With r2SCAN+rVV10, we obtain for di-sec-butylamine adsorbed on α-cristobalite SiO2(101) with 4.9 single silanols per nm² (molecularly adsorbed at 0.61 per nm²) a closest H···N hydrogen-bonding contact, surface O-H as donor of 1.49 Å and a largest change in C-N bond length on adsorption of 0.017 Å.